Simulation summary

Ga2SbS4 (space group I4/m), (100) surface, 14.4 Å film by PBEsol => WF 5.6 eV
Ag3 Al2 Zn3 (space group C2/m) by PBEsol => V/N 16 Å³/atom
GeSi7 (space group Pmn21) by r2SCAN => unit cell dimension a 3.868 Å, length of lattice vector b 15.46 Å, c lattice constant 5.459 Å
AuPb3 (space group I-42m), (100) surface, 9.0 Å film by LDA (remark: doubtful: it includes the strain energy of another functional's geometry) => surface energy per unit area 0.7 J m-2
Ag3 Al2 Cu2 Ni1 (space group Pm) by r2SCAN+rVV10 (remark: doubtful: it includes the strain energy of another functional's geometry) => alloy formation enthalpy from the Pmm2 parent compounds Cu₃Ag₃Al₂ and Ni₃Ag₃Al₂ -6.89 meV/atom
alpha-TiAu, germanium-for-gold substitution (Ge_Au), on 1 of 16 sublattice sites by TM => DOS within ~0.4 eV of E_F 0.584 states/eV per atom
La4Zn3Ga (space group R-3m), (11-20) surface, 5.2 Å film by HISS (remark: doubtful: it includes the strain energy of another functional's geometry) => surface energy per unit area 0.9 J m-2
In3 Ni1 Rh2 (space group P-3m1) by PBEsol => lowest zone-center optical phonon frequency (negative if imaginary) 22.26 1/cm